Computed values

TASK on r2SCAN geometries predicts that F-43m SiGe containing 3.7×10²⁰ cm⁻³ of Be_Ge defects (1.56% of Ge sites) (ordered alloy, neutral dopants in a periodic supercell, undoped r2SCAN lattice parameters, without SOC) (remark: not checked against measurements) has a VBM shift upon doping, with host-core alignment of 0.126 eV, a Bloch character retained by the valence band edge of 93 %, a Be character of the VBM of 2.4 %, a host-core-aligned shift of the conduction band minimum (CBM) with doping of 0.046 eV, a Bloch spectral weight of the CB edge of 99 % and a proportion of the CBM wavefunction residing on Be of 0.1 %.